First-principles data

Q: What does transition-state theory on optB88-vdW//r2SCAN+rVV10 give for the reaction C8H18O3P* → C8H17* + HO3P* at a full inhibitor layer of octylphosphonic acid (bound by OctPO3H2 → PC8H18O3* + ½ H2; 5.4 per nm²) on bare Cu(111) (1.48 nm² cell) (remark: r2SCAN+rVV10 missed its lab check on layers' densities and losses; a higher saddle may lie on the way; a surface atom is also pulled from its site; an unconfirmed saddle; faster ways of decomposing weren't searched; other bonds change too; the product can fall back, so it assumes a further step that takes 1 s; the products may lie far above their lowest places; with estimated vibrations)?
A: The lg(r_net / s⁻¹) per site, competing pathways excluded, T = 150 °C is -27.4, the lg(r_net / s⁻¹) per site, competing pathways excluded, T = 250 °C is -22.2, the lg(r_net / s⁻¹) per site, competing pathways excluded, T = 350 °C is -18.7 and the lg(r_net / s⁻¹) per site, competing pathways excluded, T = 450 °C is -16.1.

Task: estimate the transition-state theory on ωB97M-V//r2SCAN+rVV10 result for bis(ethylcyclopentadienyl)ruthenium adsorbed on a full inhibitor layer of aniline (bound by aniline → C6H6N* + H*; 1.7 per nm²) on clean amorphous HfO2 (slab cell with a surface area of 1.19 nm²) (remark: not checked against measurements; crowded by its periodic images; one patch of a glass that a learned potential made; with estimated vibrations).
Answer: Ea(molecular desorption, 250 °C) in the Arrhenius rate law 1.07 eV, log10 k_des (k_des in s⁻¹) for desorption of the intact molecule at 150 °C 5.5, log10 k_des (k_des in s⁻¹) for desorption of the intact molecule at 250 °C 7.9 and log10 k_des (k_des in s⁻¹) for desorption of the intact molecule at 350 °C 9.6

Q: What does r2SCAN+rVV10 give for the reaction N-H* + HfCp(NMe2)3 → N-Hf(NMe2)3* + CpH (HfCp(NMe2)3 = (cyclopentadienyl)tris(dimethylamido)hafnium) on NH-terminated TiN(111) (a full NH monolayer on the sites of the next N layer) (slab cell with a surface area of 0.93 nm²) (remark: this method missed its lab check on barriers; crowded by its periodic images)?
A: The Ea from the adsorbed state is 2.16 eV and the apparent barrier (transition state vs. separated reactants) is 1.22 eV.

Task: estimate the ωB97M-V//r2SCAN+rVV10 result for the reaction N-H* + Al(iBu)3 → N-Al(iBu)2* + isobutane (Al(iBu)3 = triisobutylaluminium) on amorphous Si3N4, surface groups: 4.3 NH2/nm² + 4.3 NH/nm² (slab cell with a surface area of 2.33 nm²) (remark: not checked against measurements; its edge-sharing tetrahedra may be unusually reactive; one patch of a glass that a learned potential made; the slab has a lower form).
Answer: ΔE, separated reactants → adsorbed products -2.97 eV, ΔE, separated reactants → separated products -2.50 eV, energy of the separated products relative to the separated reactants, with surface annealing -2.63 eV and E_des of the gaseous product 0.47 eV

Task: estimate the transition-state theory on HSE06-D3(BJ)//r2SCAN+rVV10 result for the reaction [C8H17O3P]H* + Ru(EtCp)2 → [C8H17O3P]Ru(EtCp)* + EtCpH (Ru(EtCp)2 = bis(ethylcyclopentadienyl)ruthenium) at a full inhibitor layer of octylphosphonic acid (bound by OctPO3H2 + OH* → PC8H18O3* + H2O; 4.1 per nm²), less one molecule per cell, on amorphous SiO2 surface bearing 4.1 OH groups per nm² (1.45 nm² periodic slab, gas held at 10 Pa) (remark: not checked against measurements; a higher saddle may lie on the way; from a constrained structure, not a true saddle; one patch of a glass that a learned potential made; the reference layer relaxed to a lower form; the slab has a lower form; with estimated vibrations).
Answer: Arrhenius activation energy Ea with the adsorbed state as initial state, T = 250 °C 3.25 eV, log10 k_fwd (k_fwd in s⁻¹, adsorbed reactant) at 250 °C -20.2 and common logarithm of the rate coefficient for the reverse process (per second) at 250 °C 8.2

Task: estimate the rev-vdW-DF2//r2SCAN+rVV10 result for bis(tert-butylimido)bis(dimethylamido)molybdenum adsorbed on Si(100)-(2×1) with H-Si-Si-H surface dimers (one H per dimer atom) (slab cell with a surface area of 2.36 nm²) (remark: not checked against measurements).
Answer: E_ads of the molecule (negative = bound) -0.63 eV

Task: estimate the transition-state theory on optB88-vdW//r2SCAN+rVV10 (no better than guessing on published processes) result for the initial uptake of bis(acetylacetonato)dioxomolybdenum with no inhibitor on TiN(111), with a full layer of O in the places of the next N, and H on one O in three versus amorphous Si3N4 with 4.3 NH2 and 4.3 NH per nm² (precursor pressure of 10 Pa) (remark: r2SCAN+rVV10 missed its lab check on sticking probabilities; first steps on ideal surfaces, not a film's selectivity; one patch of a glass that a learned potential made; the limits are for a further step that takes 1 s or no time; the slab has a lower form; this approach missed its lab check on selectivity; uptake on Si3N4 may be too low; uptake on oxidised TiN may be too low).
Answer: lower bound on log10 of the oxidized TiN:Si3N4 uptake-rate ratio at 250 °C -5.1 and upper limit of the base-10 logarithm of the uptake rate on oxidised TiN relative to Si3N4 at 250 °C 0.8

Q: What does transition-state theory on HSE06-D3(BJ)//r2SCAN+rVV10 give for the reaction [C6H5N]H* + Ru(EtCp)2 → [C6H5N]Ru(EtCp)* + EtCpH (Ru(EtCp)2 = bis(ethylcyclopentadienyl)ruthenium) at a full inhibitor layer of aniline (bound by aniline + OH* → C6H6N* + H2O; 4.3 per nm²), less one molecule per cell, on amorphous InGaZnO4 surface bearing 6.9 OH groups per nm² (1.16 nm² periodic slab, gas held at 10 Pa) (remark: not checked against measurements; a higher saddle may lie on the way; crowded by its periodic images; one patch of a glass that a learned potential made; the slab has a lower form; with estimated vibrations)?
A: The lg(r_net / s⁻¹) per site, competing pathways excluded, T = 150 °C is -46.3, the lg(r_net / s⁻¹) per site, competing pathways excluded, T = 250 °C is -37.8 and the lg(r_net / s⁻¹) per site, competing pathways excluded, T = 350 °C is -32.0.

Task: estimate the transition-state theory on r2SCAN+rVV10 result for bis(ethylcyclopentadienyl)ruthenium adsorbed on a full inhibitor layer of aniline (bound by aniline → C6H6N* + ½ H2; 4.3 per nm²), less one molecule per cell, on clean NiAl (110) facet (0.92 nm² periodic slab, gas held at 10 Pa) (remark: not checked against measurements; crowded by its periodic images; with estimated vibrations).
Answer: log10(θ) at adsorption-desorption equilibrium for the intact molecule, 250 °C, reactions ignored -6.9

Q: What does transition-state theory on rev-vdW-DF2//r2SCAN+rVV10 give for the reaction O-H* + Ru(tmm)(CO)3 → O-Ru(CO)3(tmm·H)* (Ru(tmm)(CO)3 = tricarbonyl(trimethylenemethane)ruthenium) at a full inhibitor layer of (dimethylamino)trimethylsilane (bound by SiMe3(NMe2) + H* → SiC3H9* + C2H7N; 2.3 per nm²), less one molecule per cell, on hydroxylated rutile SnO2(110), with 4.7 terminal OH and 4.7 bridging OH per nm² (1.29 nm² periodic slab, gas held at 10 Pa) (remark: not checked against measurements; sensitive to the slab's thickness; the product can fall back, so it assumes a further step that takes 1 s; with estimated vibrations)?
A: The lg(r_net / s⁻¹) per site, competing pathways excluded, T = 150 °C is -10.9, the lg(r_net / s⁻¹) per site, competing pathways excluded, T = 250 °C is -11.4 and the lg(r_net / s⁻¹) per site, competing pathways excluded, T = 350 °C is -11.8.

Q: What does transition-state theory on rev-vdW-DF2//r2SCAN+rVV10 give for the reaction O-H* + Hf(NMe2)4 → O-Hf(NMe2)3* + HNMe2 (with further changes of bonds; Hf(NMe2)4 = tetrakis(dimethylamido)hafnium) on GaN(0001) with 3/4 ML OH and 1/4 ML H2O on the top-layer Ga atoms (1.05 nm² periodic slab, gas held at 10 Pa) (remark: this method missed its lab check on sticking probabilities; a lower path may exist; a lower, reacted state exists; other bonds change too; the polar slab has an unscreened field; the slab has a lower form)?
A: The common logarithm of the rate coefficient for the reverse process (per second) at 250 °C is 0.7.

Task: estimate the transition-state theory on optB88-vdW//r2SCAN+rVV10 result for the reaction HfCl4 → HfCl3* + Cl* at a full inhibitor layer of (tert-butyl)(dimethylamino)dimethylsilane (bound by SiMe2(tBu)(NMe2) → SiC8H20N* + ½ H2; 2.0 per nm²), less one molecule per cell, on bare tungsten(110) (1.48 nm² periodic slab, gas held at 10 Pa) (remark: not checked against measurements; with estimated vibrations).
Answer: Arrhenius activation energy Ea with the adsorbed state as initial state, T = 250 °C 0.59 eV, log10 k_fwd (k_fwd in s⁻¹, adsorbed reactant) at 250 °C 7.4, common logarithm of the rate coefficient for the reverse process (per second) at 250 °C 12.1 and log10 of the one-way (forward) rate per site in s⁻¹ at 250 °C, with no reverse reaction 4.1

Q: What does transition-state theory on optB88-vdW//r2SCAN+rVV10 give for the reaction HfCp2Me2 → Hf(C5H5)2Me* + Me* (HfCp2Me2 = bis(cyclopentadienyl)dimethylhafnium) on bare Mo(110) (1.12 nm² cell, gas at 10 Pa) (remark: r2SCAN+rVV10 missed its lab check on sticking probabilities; a higher saddle may lie on the way; a lower path may exist; other bonds change too; the adsorbed molecule has a nearly broken bond; the product can fall back, so it assumes a further step that takes 1 s)?
A: The lg(r_net / s⁻¹) per site, competing pathways excluded, T = 150 °C is 2.0, the lg(r_net / s⁻¹) per site, competing pathways excluded, T = 250 °C is 1.5, the lg(r_net / s⁻¹) per site, competing pathways excluded, T = 350 °C is -0.3 and the lg(r_net / s⁻¹) per site, competing pathways excluded, T = 450 °C is -2.4.

Q: What does r2SCAN+rVV10 give for the reaction HfCl4 → HfCl3* + Cl* at a full inhibitor layer of benzenethiol (bound by PhSH → C6H5S* + ½ H2; 1.9 per nm²), less one molecule per cell, on bare ruthenium(0001) (slab cell with a surface area of 1.57 nm²)?
A: The reacting Hf–Cl bond distance at the saddle point is 2.98 Å, the reacting Hf–Ru bond distance at the saddle point is 2.97 Å and the reacting Cl–Ru bond distance at the saddle point is 2.87 Å.

Task: estimate the transition-state theory on ωB97M-V//r2SCAN+rVV10 result for H2 adsorbed on amorphous Al2O3 with 7.2 OH per nm², carrying the product of O-H* + Ru(acac)2(CO)2 → O-Ru(acac)(CO)2* + Hacac (2.22 nm² periodic slab, gas held at 10 Pa) (remark: not checked against measurements; one patch of a glass that a learned potential made; the slab has a lower form).
Answer: log10(θ) at adsorption-desorption equilibrium for the intact molecule, 250 °C, reactions ignored -2.6

Q: What does transition-state theory on rev-vdW-DF2//r2SCAN+rVV10 (no better than guessing on published processes) give for the initial uptake of bis(ethylbenzene)molybdenum with no inhibitor on clean Mo(110) versus clean amorphous Al2O3 (precursor pressure of 10 Pa) (remark: this method missed its lab check on sticking probabilities; first steps on ideal surfaces, not a film's selectivity; one patch of a glass that a learned potential made; the limits are for a further step that takes 1 s or no time; this approach missed its lab check on selectivity; uptake on Mo(110) may be too high; uptake on bare Al2O3 is rough)?
A: The lower limit of log10 of the uptake rate on molybdenum (110) over that on bare Al2O3 at 150 °C is 0.0 and the upper limit of log10 of the uptake rate on Mo(110) over that on bare Al2O3 at 150 °C is 6.6.